TaMoAs$_{2}$ (space group No. 44), +2% isotropic strain within the (100) plane by DFT-r2SCAN => longest center-to-vertex distance in the As coordination polyhedron 2.637 Å, ε$_{⊥}$ (normal to the (100) plane) -1.519 %